Simulation summary

Q: What does HSE06 on r²SCAN+rVV10 geometries give for a perovskite-type CaTiO₃/CaHfO₃ superlattice with (111) interfaces (2 and 2 cation planes in turn, stress-free) (remark: not checked against measurements)?
A: The total energy relative to the perovskite end members (0.5 CaTiO₃ + 0.5 CaHfO₃) is 70.7 meV per formula unit.